monoclinic Ba₃IrO₆ in C2/m, no. 12
functional: r²SCAN
E_form: -2.23 eV atom⁻¹